HSE gives N on O's site in rutile GeO2 (P42/mnm) (charge +2, spin 1/2, about C1 symmetry, nucleus: Ge with 5 O at 1.76 to 2.18 Å and 1 N at 1.86 Å, 1.86 Å from the atom with the most spin) (remark: this charge is never the stable one; the sign means little, as η is near 1) a germanium-73 quadrupole coupling constant (QCC) of 32.0 MHz and a η_Q of 0.93.

r²SCAN predicts that an In atom (bonded to 6 O; 2.63 Å from the defect) at interstitial H (charge +1; as a hydroxyl; nearest metals Zn at 2.4 Å, In at 2.5 Å, Zn at 2.5 Å, In at 2.6 Å and In at 2.6 Å) in amorphous In-Ga-Zn-O (In:Ga:Zn = 4:2:3) (remark: such values missed their lab check, which had only other elements; a learned potential made the glass) has a ¹¹⁵In nuclear quadrupole coupling constant (C_Q) of -137 MHz and an asymmetry parameter η of the electric field gradient tensor of 0.66.

RPBE//r2SCAN+rVV10 gives the removal of one surface atom as PtH(g) on initially bare Pt(111), after adsorbing 5.0 H per nm² (0.80 nm² cell) (remark: not checked against measurements; an upper bound; r2SCAN+rVV10's magnetism here may be an artefact) a removal energy of the most easily removed site found, with surface species providing any ligands of 4.79 eV.

transition-state theory on ωB97M-V//r2SCAN+rVV10 predicts that the reaction O-H* + Hf(OtBu)4 → O-Hf(OtBu)3* + tBuOH (Hf(OtBu)4 = tetrakis(tert-butoxo)hafnium) on amorphous WO3 with 4.1 OH per nm² (a model of tungsten's native oxide) (1.46 nm² cell, gas at 10 Pa) (remark: not checked against measurements; an upper limit; one patch of a glass that a learned potential made) has an Arrhenius activation energy for desorption of the gaseous product at 250 °C of 1.16 eV and a log10 of the first-order rate constant for desorption of the gaseous product in s⁻¹ at 250 °C of 7.7.

DFT-LDA predicts that Sc-substituted AlN in the layered hexagonal phase, kept flat, with Sc at 16.7% cation-site occupancy (in-plane cell vectors of the wurtzite phase's (0001) plane scaled by +2% biaxial strain, one special quasi-random Al40Sc8N48 cell) (remark: not checked against measurements) has an a-axis lattice constant of 3.226 Å and a unit-cell dimension along the c axis of 4.298 Å.

r2SCAN-D4//ωB97X-D3(BJ) predicts that I⁺ fragment ion production via e⁻ + SiH3I → SiH3 + I⁺ + 2e⁻ in the gas phase (remark: not checked against measurements) has a 0 K thermochemical threshold energy of 13.42 eV.

r2SCAN+rVV10 gives the reaction H2(g) → H* + H* (dissociative adsorption) at the two atoms of one dimer (bare As and bare As) on bare GaAs(001)-c(4×4) (β structure) (middle dimer of the dimer group, 1.28 nm² slab cell) (remark: not checked against measurements) an adsorption energy prior to reaction, negative for binding of -0.03 eV.

CCSD(T)//ωB97X-D3(BJ) gives the gas-phase dissociative electron attachment e⁻ + CoCp(CO)2 → Co(CO)2 + Cp⁻ (remark: not checked against measurements; some of this molecule's thresholds have a large triples correction) a 0 K thermochemical threshold energy of 2.35 eV.